Simulation summary

Crystal	Symmetry	System	Functional	Defect formation energy [eV]
HfTa4VC4	P2/m	neutral C interstitial, 30-atom cell, from the pure elements	MACE-MPA-0 (machine-learned potential)	-0.2